Q: What does MACE-MPA-0 (machine-learned potential) give for SnCuCa2N (space group P4/mmm, no. 123)?
A: The lowest zone-center optical phonon frequency (negative if imaginary) is -45.82 cm⁻¹.

Task: estimate the DFT (PBEsol) result for LiScBaSSe2 (space group Cmcm, no. 63).
Answer: lowest zone-center optical phonon frequency (negative if imaginary) 66.58 cm⁻¹, ⟨ε_∞⟩ 7.336 and directionally averaged long-wavelength refractive index 2.709

Q: What does HSE06 hybrid DFT give for Ti3O (space group R-3c)?
A: The lowest zone-center optical phonon frequency (negative if imaginary) is 166.7 cm⁻¹.

Task: estimate the DFT (PBEsol) result for PbNiRhCd (space group F-43m, no. 216).
Answer: lowest zone-center optical phonon frequency (negative if imaginary) 94.95 cm⁻¹

Task: estimate the DFT (PBEsol) result for NiFeTi4 (space group P4/mmm, no. 123).
Answer: lowest zone-center optical phonon frequency (negative if imaginary) 103.5 cm⁻¹

Q: What does HSE06+D3 give for As2S2Se (space group R-3m, no. 166)?
A: The lowest zone-center optical phonon frequency (negative if imaginary) is -94.18 cm⁻¹.

Task: estimate the DFT (PBEsol) result for SnCd3S2Se2 (space group Cmmm, no. 65).
Answer: lowest zone-center optical phonon frequency (negative if imaginary) 33.78 cm⁻¹

Task: estimate the SOGGA result for AlGa4InSb6 (space group P3m1, no. 156) (-1.5% uniaxial strain along [11-20]).
Answer: lowest zone-center optical phonon frequency (negative if imaginary) 24.56 cm⁻¹

Task: estimate the DFT (PBEsol) result for BiZnCsBr6 (space group P312, no. 149).
Answer: lowest zone-center optical phonon frequency (negative if imaginary) 24.40 cm⁻¹, ⟨ε_∞⟩ 3.618, directionally averaged long-wavelength refractive index 1.902 and signed birefringence (n_ε − n_ω) -0.268

Task: estimate the HISS result for Pd2Si (space group Fm-3m, no. 225).
Answer: lowest zone-center optical phonon frequency (negative if imaginary) 182.6 cm⁻¹

Task: estimate the r2SCAN meta-GGA result for Zr2HfGeC4 (space group P3m1, no. 156).
Answer: lowest zone-center optical phonon frequency (negative if imaginary) 57.64 cm⁻¹, average lattice thermal conductivity at 300 K 39.55 W/m-K, lattice thermal conductivity perpendicular to the c axis at 300 K 49.71 W/m-K, c-axis lattice thermal conductivity at 300 K 19.21 W/m-K and κ_l,avg (300 K, no isotope scattering) 45.71 W/m-K

Task: estimate the DFT (PBEsol) result for HfY2N (space group Immm, no. 71) (on the lattice of Sc2HfN).
Answer: lowest zone-center optical phonon frequency (negative if imaginary) 131.3 cm⁻¹

Q: What does PET-OMAD-S (machine-learned potential) give for phi-In2Ag (space group I4/mcm, no. 140) (-4.5% biaxial strain in the (110) plane, other dimensions held)?
A: The lowest zone-center optical phonon frequency (negative if imaginary) is 46.76 cm⁻¹.

Q: What does HSE06 hybrid DFT give for Al2CuIr (space group P63mc, no. 186)?
A: The lowest zone-center optical phonon frequency (negative if imaginary) is 62.05 cm⁻¹.

Q: What does r2SCAN meta-GGA give for RhK2O2F (space group P-3m1, no. 164)?
A: The lowest zone-center optical phonon frequency (negative if imaginary) is 103.7 cm⁻¹, the ⟨ε_∞⟩ is 4.505, the directionally averaged long-wavelength refractive index is 2.123 and the signed birefringence (n_ε − n_ω) is -0.624.

Q: What does DFT (PBEsol) give for PdNiRh4La2B2 (space group I4/mmm, no. 139) (+3% uniaxial strain along [001], other dimensions held)?
A: The lowest zone-center optical phonon frequency (negative if imaginary) is 44.77 cm⁻¹.

Task: estimate the PBEsol+D3(BJ) result for LiBC (space group P-6m2).
Answer: lowest zone-center optical phonon frequency (negative if imaginary) 369.4 cm⁻¹

Q: What does PET-OMAD-S (machine-learned potential) give for HgPb3Se2Te2 (space group R-3m, no. 166)?
A: The lowest zone-center optical phonon frequency (negative if imaginary) is 35.93 cm⁻¹.

Task: estimate the DFT (PBEsol) result for Tl4HgCd3Cl4 (space group I-42m, no. 121) (+1.2% biaxial strain in the (001) plane).
Answer: lowest zone-center optical phonon frequency (negative if imaginary) 10.91 cm⁻¹

Q: What does DFT (PBEsol) give for Li2O (space group P42/mnm, no. 136)?
A: The lowest zone-center optical phonon frequency (negative if imaginary) is 150.2 cm⁻¹, the average lattice thermal conductivity at 300 K is 18.74 W/m-K, the lattice thermal conductivity perpendicular to the c axis at 300 K is 15.09 W/m-K, the c-axis lattice thermal conductivity at 300 K is 26.04 W/m-K and the κ_l,avg (300 K, no isotope scattering) is 19.33 W/m-K.

Q: What does DFT (PBEsol) give for AlPt6Sc (space group P4/mmm, no. 123)?
A: The lowest zone-center optical phonon frequency (negative if imaginary) is 83.65 cm⁻¹, the basal-plane resistivity due to electron-phonon scattering at 300 K is 19.35 μΩ-cm, the 300 K lattice-scattering resistivity along c is 21.58 μΩ-cm, the electron-phonon mass enhancement parameter λ is 0.335 and the electron mean free path (EMFP) at 300 K is 6.077 nm.

Task: estimate the PET-OMat-S (machine-learned potential) result for AlCuCoW (space group P4mm, no. 99).
Answer: lowest zone-center optical phonon frequency (negative if imaginary) 140.6 cm⁻¹

Q: What does BEEF-vdW give for AlCuNiTi (space group F-43m, no. 216) (at 8 GPa)?
A: The lowest zone-center optical phonon frequency (negative if imaginary) is 155.5 cm⁻¹.

Q: What does HSE06 hybrid DFT give for Au3Ba2Ge (space group Pmm2, no. 25)?
A: The lowest zone-center optical phonon frequency (negative if imaginary) is 46.59 cm⁻¹.